Computed values

Q: What does r2SCAN+rVV10 give for SrPaUS6 [No. 163]?
A: The main component V_zz of the EFG tensor at Sr is 1.06 ×10²¹ V/m², the EFG asymmetry parameter η at the Sr site is 0.00, the magnitude of C_Q(Sr) is 7.80 MHz, the highest-frequency Sr NQR line is 1.30 MHz, the main component V_zz of the EFG tensor at S is 0.50 ×10²¹ V/m² and the EFG asymmetry parameter η at the S site is 0.88.